With GGA-PBEsol, we obtain for a two-dimensional crystal of TiHf$_2$Se$_6$ (in-plane uniaxial ε = +1%, ⊥ shortest lattice translation) (remark: doubtful) a density of states within about 0.2 eV of the Fermi level of 0.113 states/eV per atom.